Computed values

crystal, system, functional, net Bader charge on the adsorbate [e], work function change on adsorption [eV], highest harmonic wavenumber of the adsorbate [cm-1]
"H₂* on CH-precovered Ir(111), 7.8 CH nm⁻²", slab cell with a surface area of 1.03 nm², rev-vdW-DF2, -0.01, 0.00, 4204